We ran PBEsol on HSE06 geometries on an O vacancy defect adjacent to substitutional Ge on the Al site (VO–GeAl) in sapphire (Al₂O₃) (charge -2, spin 1/2, about C1 symmetry, nucleus: Al with 5 O at 1.78 to 2.19 Å, 2.36 Å from the atom with the most spin) (remark: the isotropic part lacks core polarization) and found that its isotropic ²⁷Al hyperfine coupling a is 105 MHz and its axial ²⁷Al hyperfine coupling b (A∥ = a + 2b) is 5.76 MHz.